DFT results

According to r2SCAN+rVV10, a Cl atom (in Cl2Ga; bonded to Ga, and to Si of the surface) of reacted GaCl3 (split into Cl2Ga (on Co and Si) and Cl (on Co and Si)) on bare CoSi2(111), ending in a Si-Co-Si trilayer (coverage 0.91 per nm²) (remark: other products may be lower) has a bond length Cl-Ga of 2.54 Å, a bond length Cl-Si (to the surface) of 2.23 Å and a height above the adsorbate-free surface's top heavy atom of 2.2 Å.